r2SCAN run on LiY2CuSe4 in P2_1/c finished: calculated energy band gap = 1.86 eV
HSE06 run on Be4HfO6 in I-42m finished: calculated energy band gap = 4.27 eV
HSE06 run on Li10Lu10O19 in C2 finished: calculated energy band gap = 2.76 eV
r2SCAN run on Zn4AsS2Br in I-4 finished: calculated energy band gap = 2.08 eV
HSE06 run on strontium lanthanum aluminate in Cmcm finished: calculated energy band gap = 4.60 eV
r2SCAN run on BaGa(BO3)F2 in P6_3/m finished: calculated energy band gap = 5.96 eV
HSE06 run on Ba2Ta2O7 in Cmcm finished: calculated energy band gap = 4.42 eV
PBEsol run on KY4Ge5 in Cmcm finished: calculated energy band gap = 0.00 eV
HSE06 run on MoO3 in I41/a finished: calculated energy band gap = 2.65 eV [experiment: MoO3 (α): band gap = 3.0 eV (approximate, reported values vary from 2.7 to 3.2 eV)]
HSE06 run on K2Zn2PdO4 in Pbam finished: calculated energy band gap = 3.00 eV
r2SCAN run on MgZr7Al6 in P-6m2 finished: calculated energy band gap = 0.00 eV
HSE06 run on calcite-type indium borate in R-3c finished: calculated energy band gap = 4.79 eV [experiment: band gap = 5.3 eV (calcite type, powder)]